Simulation summary

compound	symmetry	system	theory	gaps to the conduction edge at other points (near k = (0.53, 0.43, 0.47)) [eV]	gaps to the conduction edge at other points (zone-boundary point k = (0.5, 0.5, 0)) [eV]	gaps to the conduction edge at other points (near k = (0, 0, 0.16)) [eV]
Hf<sub>x</sub>Zr<sub>1−x</sub>SiO<sub>4</sub> (x = 0.375)	I4<sub>1</sub>/amd, #141	random substitutional alloy	HSE	6.60	6.60	6.91